Calculated properties

| crystal | space group | method | average partial charge on cesium by Bader partitioning [e] | average partial charge on copper by Bader partitioning [e] | average partial charge on cadmium by Bader partitioning [e] | average partial charge on chlorine by Bader partitioning [e] |
|---|---|---|---|---|---|---|
| CdCu<sub>2</sub>Cs<sub>3</sub>Cl<sub>9</sub> | C2/m, #12 | r2SCAN+U+rVV10 | 0.87 | 1.02 | 1.21 | -0.65 |